DFT results

| Crystal | Space group | Case | Functional | Remark | Result |
|---|---|---|---|---|---|
| Cu2Sb2Se5 | P-3m1 | sheet, 2L | PBEsol+D3(BJ) | - | DOS within ~0.2 eV of EF 0.596 states/eV per atom |
| fcc titanium | - | - | DFT-PBEsol | - | DOS within ~0.2 eV of EF 1.726 states/eV per atom; mean Fermi velocity ⟨vF⟩ 3.388 10⁵ m/s |
| SnTiSe4 | Pmn2_1 | sheet, 2L | rev-vdW-DF2 | - | DOS within ~0.2 eV of EF 0.257 states/eV per atom |
| TiW2 | Cmmm | (010) surface, 20.2 Å film | DFT (r2SCAN) | - | DOS within ~0.2 eV of EF 0.929 states/eV per atom |
| Ba2GeSi | Amm2 | (010) slab, thickness t = 7.5 Å | DFT-PBEsol | - | DOS within ~0.2 eV of EF 0.876 states/eV per atom |
| Cu2MnSn | Cmcm | (001) surface, 8.6 Å film | DFT-PBEsol | - | DOS within ~0.2 eV of EF 0.500 states/eV per atom; largest local magnetic moment (spin contribution) 3.732 Bohr magnetons |
| titanium monosilicide | Cmmm | (010) slab, thickness t = 4.1 Å | DFT-PBE | - | DOS within ~0.2 eV of EF 0.539 states/eV per atom |
| CoFeB | Ima2 | (010) slab, thickness t = 5.0 Å | DFT-PBE | - | DOS within ~0.2 eV of EF 0.857 states/eV per atom; spin polarization P close to the Fermi level -42.31 %; largest local magnetic moment (spin contribution) 2.773 Bohr magnetons |
| δ-titanium(II) hydride | - | (110) slab, thickness t = 10.8 Å | DFT (r2SCAN) | - | DOS within ~0.2 eV of EF 0.498 states/eV per atom |
| Sn2PbAu2Mg | R3m | - | DFT-PBEsol | - | DOS within ~0.2 eV of EF 0.418 states/eV per atom |
| AlGaSb2 | Cm | (010) slab, thickness t = 8.2 Å | WC | - | DOS within ~0.2 eV of EF 0.324 states/eV per atom |
| rock-salt titanium(III) nitride | - | (001) slab, thickness t = 4.2 Å | DFT-PBEsol | - | DOS within ~0.2 eV of EF 0.541 states/eV per atom |
| Al6NiCoRu | P3m1 | - | DFT-PBEsol | - | DOS within ~0.2 eV of EF 0.521 states/eV per atom |
| GaInTe2 | R-3m | (11-20) slab, thickness t = 6.3 Å | DFT (LDA) | - | DOS within ~0.2 eV of EF 0.282 states/eV per atom |
| manganese monoboride | - | (001) film, thickness ≈ 8 Å, Cr substituted for the outermost Mn | revPBE | - | DOS within ~0.2 eV of EF 0.667 states/eV per atom; spin polarization P close to the Fermi level 32.52 %; largest local magnetic moment (spin contribution) 1.923 Bohr magnetons |
| WGeSi | Cmmm | (100) slab, thickness t = 7.0 Å | DFT (r2SCAN) | - | DOS within ~0.2 eV of EF 0.580 states/eV per atom |
| Ni2Co3Si10 | C2/m | (100) slab, thickness t = 10.9 Å | DFT (LDA) | - | DOS within ~0.2 eV of EF 0.374 states/eV per atom |
| CuZrSiAs | P4/nmm | (100) slab, thickness t = 3.6 Å | optB88-vdW | - | DOS within ~0.2 eV of EF 0.643 states/eV per atom |
| PtSTe | P3m1 | (11-20) slab, thickness t = 5.8 Å | DFT-PBE | doubtful | DOS within ~0.2 eV of EF 0.347 states/eV per atom |
| TaZrC2 | P4/mmm | - | DFT-PBEsol | - | DOS within ~0.2 eV of EF 0.290 states/eV per atom |
| LaScTe | P4/nmm | (100) surface, 8.9 Å film | DFT-PBE | - | DOS within ~0.2 eV of EF 1.147 states/eV per atom |
| BaPtSi3 | I4mm | - | DFT-PBE | - | DOS within ~0.2 eV of EF 0.331 states/eV per atom |
| Co3Mn | Pm-3m | - | vdW-DF-C09 | doubtful | DOS within ~0.2 eV of EF 1.922 states/eV per atom; mean Fermi velocity ⟨vF⟩ 2.192 10⁵ m/s |
| TiZrHfN3 | Imm2 | (010) slab, thickness t = 4.4 Å | DFT-PBE | - | DOS within ~0.2 eV of EF 0.465 states/eV per atom |
| rock-salt HfN | Fm-3m | (110) surface, 7.9 Å film | DFT-PBE | - | DOS within ~0.2 eV of EF 0.586 states/eV per atom |
| Pt2GeSi | P2_1/m | (010) slab, thickness t = 5.5 Å | BLYP | - | DOS within ~0.2 eV of EF 0.475 states/eV per atom |
| hcp Tc | P63/mmc | (0001) surface, 17.6 Å film | DFT-PBEsol | - | DOS within ~0.2 eV of EF 0.837 states/eV per atom |
| InCu2La | - | (110) film, thickness ≈ 7 Å, Sc substituted for the outermost In | DFT-PBEsol | - | DOS within ~0.2 eV of EF 1.059 states/eV per atom |
| Ni2SeTe | R3m | sheet, 4L | optB88-vdW | - | DOS within ~0.2 eV of EF 0.755 states/eV per atom |
| Nb2Ta3 | C2/m | (001) slab, thickness t = 5.1 Å | DFT-PBE | - | DOS within ~0.2 eV of EF 1.059 states/eV per atom |
| Ge2P2Te | P-3m1 | - | PBE+D3(BJ) | - | DOS within ~0.2 eV of EF 0.427 states/eV per atom |
| W | Im-3m | - | LDA+SOC | - | DOS within ~0.2 eV of EF 0.426 states/eV per atom; mean Fermi velocity ⟨vF⟩ 8.005 10⁵ m/s |